* CrAlBeSe₄ (Imma): r²SCAN pressure derivative of the highest zone-centre vibrational frequency 9.34 cm⁻¹ per GPa, Grüneisen parameter γ of the highest Γ-point mode 1.74, pressure derivative of the highest Raman-active phonon frequency 11.45 cm⁻¹ per GPa, lowest Grüneisen coefficient of Brillouin-zone-centre vibrations with frequencies exceeding 50 cm⁻¹ -0.26, bulk modulus B under hydrostatic conditions 81 GPa, highest zone-centre vibrational wavenumber excluding the longitudinal-optical (LO) shift 431 cm⁻¹
* ScYSi₂O₄N₂ (C2/c): r²SCAN pressure derivative of the highest zone-centre vibrational frequency 3.74 cm⁻¹ per GPa, Grüneisen parameter γ of the highest Γ-point mode 0.55, pressure derivative of the highest Raman-active phonon frequency 3.74 cm⁻¹ per GPa, lowest Grüneisen coefficient of Brillouin-zone-centre vibrations with frequencies exceeding 50 cm⁻¹ -1.12, bulk modulus B under hydrostatic conditions 160 GPa, highest zone-centre vibrational wavenumber excluding the longitudinal-optical (LO) shift 1089 cm⁻¹
* MnP-type nickel monogermanide: r²SCAN pressure derivative of the highest zone-centre vibrational frequency 2.89 cm⁻¹ per GPa, Grüneisen parameter γ of the highest Γ-point mode 1.62, pressure derivative of the highest Raman-active phonon frequency 2.84 cm⁻¹ per GPa, lowest Grüneisen coefficient of Brillouin-zone-centre vibrations with frequencies exceeding 50 cm⁻¹ 0.91, bulk modulus B under hydrostatic conditions 155 GPa, highest zone-centre vibrational wavenumber excluding the longitudinal-optical (LO) shift 278 cm⁻¹
* Al₄CuBSe₈ (F-43m): r²SCAN pressure derivative of the highest zone-centre vibrational frequency 6.35 cm⁻¹ per GPa, Grüneisen parameter γ of the highest Γ-point mode 1.16, pressure derivative of the highest Raman-active phonon frequency 6.35 cm⁻¹ per GPa, lowest Grüneisen coefficient of Brillouin-zone-centre vibrations with frequencies exceeding 50 cm⁻¹ 0.27, bulk modulus B under hydrostatic conditions 80 GPa, highest zone-centre vibrational wavenumber excluding the longitudinal-optical (LO) shift 438 cm⁻¹
* Mo₂V₄Si₅ (Ibam): r²SCAN pressure derivative of the highest zone-centre vibrational frequency 3.52 cm⁻¹ per GPa, Grüneisen parameter γ of the highest Γ-point mode 1.48, pressure derivative of the highest Raman-active phonon frequency 3.52 cm⁻¹ per GPa, lowest Grüneisen coefficient of Brillouin-zone-centre vibrations with frequencies exceeding 50 cm⁻¹ 0.53, bulk modulus B under hydrostatic conditions 218 GPa, highest zone-centre vibrational wavenumber excluding the longitudinal-optical (LO) shift 518 cm⁻¹